ZrGeSiO6 (P2, monoclinic) | mBJ (remark: doubtful) | conduction-band effective mass 3.63 m_0
SbTaO4 (I-4m2, tetragonal) | DFT-PBEsol (remark: doubtful) | conduction-band effective mass 0.53 m_0
h-BN (P6_3/mmc, hexagonal), -1% uniaxial strain parallel to [11-20] | DFT-r2SCAN | conduction-band effective mass 0.55 m_0
K5SnAs3 (P2_1/c, monoclinic) | DFT-PBEsol | conduction-band effective mass 0.13 m_0
Ba2Bi2O5 (P21/c), +2.4% biaxial strain in the (001) plane, other dimensions held | DFT-PBE | conduction-band effective mass 0.66 m_0
In3GaSe3S, sheet | DFT (LDA) | conduction-band effective mass 0.19 m_0
BaPbHf2O6 (Pmm2, orthorhombic) | MS2 | conduction-band effective mass 0.90 m_0
AlGa3O6 (R3), +1.5% biaxial strain in the (0001) plane | DFT-PBEsol | conduction-band effective mass 0.24 m_0
CoHfO3 (R-3, rhombohedral) | DFT-r2SCAN | conduction-band effective mass 2.43 m_0
ZrSi5N8 (I-4, tetragonal), +1.5% isotropic strain within the (001) plane | DFT (LDA) (remark: doubtful) | conduction-band effective mass 1.31 m_0
GaAl2N2P (P2_1, monoclinic), +1% uniaxial strain parallel to [100] | GLLB-SC | conduction-band effective mass 0.26 m_0
Sn3GeO8 (Immm) | DFT-PBEsol | conduction-band effective mass 0.18 m_0
Y2Al3BN6 (Cm, monoclinic) | GLLB-SC | conduction-band effective mass 0.49 m_0
Sr2HfZrO6 (P4/mmm, tetragonal), in the Ba2HfZrO6 lattice | DFT-PBEsol | conduction-band effective mass 0.50 m_0
GeSnO4 (P-42_1m, tetragonal) | DFT-PBEsol | conduction-band effective mass 0.19 m_0
ZrSn2S3Se3, atomically thin sheet | DFT-PBE | conduction-band effective mass 0.40 m_0